At the PET-OMAD-S (machine-learned potential) level, ordered Cd0.2Zn0.8S (space group I-4m2) shows a bulk modulus B0 of 72 GPa.
At the rigid-ion Morse (force field) level, Mn2ZrSnO6 (space group R3) (remark: not the ground state) shows a bulk modulus B0 of 171 GPa.
At the PBE level, Ag4GeCS6 (space group Cm) shows a bulk modulus B0 of 19 GPa.
At the MACE-MPA-0+D3(BJ) (machine-learned potential) level, Hf2AsO2Br (space group P21) shows a bulk modulus B0 of 127 GPa.
At the GFN1-xTB (tight binding) level, ordered Ge2.5Si1.5C (space group Cm) shows a bulk modulus B0 of 90 GPa.
At the SevenNet-0 (machine-learned potential) level, ordered AlIn0.5Ga0.5O3 (space group R3) shows a bulk modulus B0 of 189 GPa.
At the PET-MAD-S 1.6+D3(BJ) (machine-learned potential) level, Sb4SeS3I4 (space group Pm) shows a bulk modulus B0 of 21 GPa.
According to PBEsol, Ba2WTeO8 (space group I-4) has a bulk modulus B0 of 62 GPa.
According to MACE-MPA-0 (machine-learned potential), CsYHgS3 (space group Cmcm) has a bulk modulus B0 of 27 GPa.
At the PBEsol level, CoNiCu (space group P3m1) shows a bulk modulus B0 of 209 GPa.
According to PBEsol+D3, NaCl-type BaSe has a bulk modulus B0 of 41 GPa. In the lab, it shows a bulk modulus of 36 GPa (rock-salt).
At the PBEsol level, ordered Na0.75Li0.25Cl (space group Pm-3m) shows a bulk modulus B0 of 28 GPa.